{"compound": "YCd2", "space_group": "I4/mmm", "method": "r²SCAN", "crystallographic density Dx [g cm⁻³]": 7.25, "atomisation energy per atom [eV per atom]": 2.41, "total density of states (TDOS) at EF [per eV per atom]": 0.501}
{"compound": "barium chromium fluoride (Ba2CrF6)", "space_group": "No. 2", "method": "r2SCAN+U", "volume per atom [Å^3/atom]": 15.5}